DFT results

Compound; Case; Functional; Magnetization M [Bohr magnetons per atom]
Zr₂MnRh; film with its surfaces parallel to the (110) planes, thickness ≈ 11 Å, Ti substituted for the outermost Mn; PBEsol; 0.12